crystal, case, theory, remark, result
Ru(0001)/w-AlN(0001)/Ru(0001) junction in short circuit, "8 cation planes thick, hcp Ru strained to fit the film, abrupt single-domain model, at the interface that the polarization points away from", r²SCAN+rVV10, not checked against measurements, "number of contacts from film N to electrode Ru, normalized by interface area 16.0 per nm²; minimum d(N–Ru) across the interface (film N, electrode Ru) 2.16 Å; mean interfacial bond length between film N and electrode Ru 2.30 Å; number of contacts from film Al to electrode Ru, normalized by interface area 20.0 per nm²; minimum d(Al–Ru) across the interface (film Al, electrode Ru) 2.76 Å; mean interfacial bond length between film Al and electrode Ru 2.96 Å"
Ru(0001)/w-Al0.86Sc0.14N(0001)/Ru(0001) junction in short circuit, "8 cation planes thick, ordered alloy with zigzag chains of the rarer cation, hcp Ru strained to fit the film, abrupt single-domain model, at the interface that the polarization points away from", r²SCAN+rVV10, not checked against measurements, "number of contacts from film N to electrode Ru, normalized by interface area 18.1 per nm²; minimum d(N–Ru) across the interface (film N, electrode Ru) 2.12 Å; mean interfacial bond length between film N and electrode Ru 2.30 Å; number of contacts from film Al to electrode Ru, normalized by interface area 16.4 per nm²; minimum d(Al–Ru) across the interface (film Al, electrode Ru) 2.71 Å; mean interfacial bond length between film Al and electrode Ru 2.90 Å"
(0001) slab of Al0.67Sc0.33N in the wurtzite structure between the RuO2 faces of shorted SrRuO3(001) electrodes, "8 cation planes thick, ordered alloy with zigzag chains of the rarer cation, cubic perovskite SrRuO3 strained to fit the film, single domain, at the interface that the polarization points away from", r²SCAN+rVV10, not checked against measurements; the electrode is strained by up to 6.2%; an electrode reconstructed; an interface reacted, "number of contacts from film N to electrode Ru, normalized by interface area 9.6 per nm²; minimum d(N–Ru) across the interface (film N, electrode Ru) 1.65 Å; mean interfacial bond length between film N and electrode Ru 1.94 Å; number of contacts from film Al to electrode O, normalized by interface area 4.8 per nm²; minimum d(Al–O) across the interface (film Al, electrode O) 1.78 Å; mean interfacial bond length between film Al and electrode O 1.83 Å"